Computed values

| crystal | symmetry | theory | DMC correction to the cohesive energy [eV atom⁻¹] |
|---|---|---|---|
| berlinite (aluminum phosphate) | P3₁21, No. 152 | diffusion Monte Carlo on cohesion (with LDA's fixed nodes, against r2SCAN) | -0.02 |